| crystal | system | functional | remark | result |
|---|---|---|---|---|
| PH₃ on AlN(101̄0) with each top-layer Al capped by one F and each top-layer N by one H | molecular adsorption, coverage 1.08 nm⁻² | rev-vdW-DF2//r²SCAN+rVV10 | not checked against measurements | E_ads (negative for stable adsorption) -0.35 eV |
| SiH(CH₃)₃ adsorbed on Ir(111) precovered with 1.9 hfac per nm² | 1.61 nm² cell, hfac: hexafluoroacetylacetonate | RPBE//rev-vdW-DF2 | the same calculation in rev-vdW-DF2 missed its lab check on clean surfaces | adsorption energy (negative values indicate binding) 1.79 eV |
| CH₃ adsorbed on Al-terminated RuAl(100) precovered with 13.0 F per nm² | A = 1.07 nm² | rev-vdW-DF2 | this method missed its lab check on clean surfaces; the surface itself rearranges; the layer rearranges into a higher form than its reference, and a lower one may exist | adsorption energy (negative values indicate binding) -1.41 eV; change in adsorption energy relative to the clean surface (positive = weaker binding) 0.94 eV |
| SiH₃Cl on PF₃-covered, Si-terminated NiSi₂(111) (PF₃ coverage 1.7 nm⁻²) | A = 1.15 nm² | r²SCAN+rVV10//rev-vdW-DF2 | the same calculation in rev-vdW-DF2 missed its lab check on clean surfaces | adsorption energy (negative values indicate binding) -0.30 eV; change in adsorption energy relative to the clean surface (positive = weaker binding) 0.00 eV |